{"formula": "CsKLa₂O₄", "sg": "P6̄m2, no. 187", "xc": "r2SCAN", "remark": "doubtful", "directionally averaged hole effective mass (harmonic mean) [m₀]": 1.780}
{"formula": "SrCa2NAs", "sg": "P4/mmm", "xc": "WC", "remark": "doubtful: the gap is so narrow that the bands may be inverted", "directionally averaged hole effective mass (harmonic mean) [m₀]": 0.137}
{"formula": "KLuO2", "sg": "P63/mmc", "xc": "TASK", "directionally averaged hole effective mass (harmonic mean) [m₀]": 1.413}
{"formula": "HfSi2GeO8", "sg": "Cmm2", "xc": "r2SCAN", "directionally averaged hole effective mass (harmonic mean) [m₀]": 1.689}
{"formula": "Cu₂Ga₂Te₃S", "sg": "C2, no. 5", "xc": "PBEsol", "directionally averaged hole effective mass (harmonic mean) [m₀]": 0.180, "arithmetic mean of the Voigt and Reuss shear moduli [GPa]": 28.74, "aggregate Young's modulus Y (VRH) [GPa]": 74.71, "highest Γ-point phonon frequency of the simulation cell [cm^-1]": 303.6, "mixing energy relative to CuGaS₂ and CuGaTe₂ in the I4̄2d structure [meV atom⁻¹]": 25.50, "Hill-averaged Poisson ratio": 0.300}
{"formula": "BaLi₂Se₂", "sg": "I4/mmm, no. 139", "xc": "r2SCAN", "directionally averaged hole effective mass (harmonic mean) [m₀]": 0.641}
{"formula": "RbAsTe₂", "sg": "R3m, no. 160", "xc": "PBEsol", "directionally averaged hole effective mass (harmonic mean) [m₀]": 0.781, "arithmetic mean of the Voigt and Reuss shear moduli [GPa]": 17.63, "aggregate Young's modulus Y (VRH) [GPa]": 44.69, "second-order elastic constant C11 [GPa]": 53.94, "second-order elastic constant C12 [GPa]": 19.72}
{"formula": "In₂GaAlSb₃As", "sg": "P1, no. 1", "xc": "r2SCAN", "directionally averaged hole effective mass (harmonic mean) [m₀]": 0.084, "highest Γ-point phonon frequency of the simulation cell [cm^-1]": 326.6, "mixing energy relative to In₂GaAlAs₄ and In₂GaAlSb₄ in the I4̄ structure [meV atom⁻¹]": 13.42}
{"formula": "Na₂ScInCl₆", "sg": "R3, no. 146", "xc": "PBEsol", "directionally averaged hole effective mass (harmonic mean) [m₀]": 2.127, "arithmetic mean of the Voigt and Reuss shear moduli [GPa]": 6.95, "aggregate Young's modulus Y (VRH) [GPa]": 18.71, "second-order elastic constant C11 [GPa]": 29.63, "second-order elastic constant C12 [GPa]": 16.92}
{"formula": "MgZn₅Te₂Se₄", "sg": "Cm, no. 8", "xc": "PBEsol", "directionally averaged hole effective mass (harmonic mean) [m₀]": 0.302, "arithmetic mean of the Voigt and Reuss shear moduli [GPa]": 22.16, "aggregate Young's modulus Y (VRH) [GPa]": 58.60, "highest Γ-point phonon frequency of the simulation cell [cm^-1]": 318.1, "Hill-averaged Poisson ratio": 0.322, "v_L (polycrystal) [km s⁻¹]": 4.053}
{"formula": "Ba3Ga4O9", "sg": "R-3m", "xc": "SCAN+rVV10", "remark": "doubtful", "directionally averaged hole effective mass (harmonic mean) [m₀]": 1.512}
{"formula": "Al4GeAs2Se", "sg": "I-42m", "xc": "AK13", "remark": "doubtful", "directionally averaged hole effective mass (harmonic mean) [m₀]": 0.394}
{"formula": "Cd2HgZnSe3S", "sg": "Pmm2", "xc": "GLLB-SC", "remark": "doubtful", "directionally averaged hole effective mass (harmonic mean) [m₀]": 0.211}
{"formula": "ScSbSe₃", "sg": "P2₁/m, no. 11", "xc": "optB86b-vdW", "directionally averaged hole effective mass (harmonic mean) [m₀]": 0.604}
{"formula": "CaBiAsO₆", "sg": "P312, no. 149", "xc": "BEEF-vdW", "directionally averaged hole effective mass (harmonic mean) [m₀]": 4.108, "arithmetic mean of the Voigt and Reuss shear moduli [GPa]": 45.87, "aggregate Young's modulus Y (VRH) [GPa]": 117.8, "second-order elastic constant C11 [GPa]": 206.9, "second-order elastic constant C12 [GPa]": 98.12}
{"formula": "Rb₂NaLiS₂", "sg": "P4̄m2, no. 115", "xc": "PBEsol", "directionally averaged hole effective mass (harmonic mean) [m₀]": 1.180, "arithmetic mean of the Voigt and Reuss shear moduli [GPa]": 13.55, "aggregate Young's modulus Y (VRH) [GPa]": 34.69, "second-order elastic constant C11 [GPa]": 46.65, "second-order elastic constant C12 [GPa]": 13.59}
{"formula": "TiPdPb", "sg": "F-43m", "xc": "LDA", "directionally averaged hole effective mass (harmonic mean) [m₀]": 0.837, "arithmetic mean of the Voigt and Reuss shear moduli [GPa]": 43.93, "aggregate Young's modulus Y (VRH) [GPa]": 118.6, "second-order elastic constant C11 [GPa]": 179.5, "second-order elastic constant C12 [GPa]": 108.3}
{"formula": "NaRhS₂", "sg": "R3̄m, no. 166", "xc": "LDA", "directionally averaged hole effective mass (harmonic mean) [m₀]": 1.308, "arithmetic mean of the Voigt and Reuss shear moduli [GPa]": 38.52, "aggregate Young's modulus Y (VRH) [GPa]": 99.16, "second-order elastic constant C11 [GPa]": 175.8, "second-order elastic constant C12 [GPa]": 61.72}
{"formula": "Sc₂B₂O₄SeS", "sg": "Cm, no. 8", "xc": "r2SCAN", "remark": "doubtful", "directionally averaged hole effective mass (harmonic mean) [m₀]": 0.808}
{"formula": "Cs₄Zn₂SnSi", "sg": "Amm2, no. 38", "xc": "PBEsol", "directionally averaged hole effective mass (harmonic mean) [m₀]": 0.548, "arithmetic mean of the Voigt and Reuss shear moduli [GPa]": 4.89, "aggregate Young's modulus Y (VRH) [GPa]": 13.10, "highest Γ-point phonon frequency of the simulation cell [cm^-1]": 333.4, "mixing energy relative to Cs₂ZnSi and Cs₂ZnSn in the Cmcm structure [meV atom⁻¹]": -2.349, "Hill-averaged Poisson ratio": 0.339}
{"formula": "SrMgTe₂", "sg": "R3̄m, no. 166", "xc": "r2SCAN", "directionally averaged hole effective mass (harmonic mean) [m₀]": 0.345}
{"formula": "LiMg₂GaS₄", "sg": "I4̄2m, no. 121", "xc": "SG4", "directionally averaged hole effective mass (harmonic mean) [m₀]": 0.709}
{"formula": "KInW₂O₈", "sg": "P3̄m1, no. 164", "xc": "r2SCAN", "remark": "doubtful", "directionally averaged hole effective mass (harmonic mean) [m₀]": 2.772}
{"formula": "CaMgSe2", "sg": "R3m", "xc": "GLLB-SC", "directionally averaged hole effective mass (harmonic mean) [m₀]": 0.523}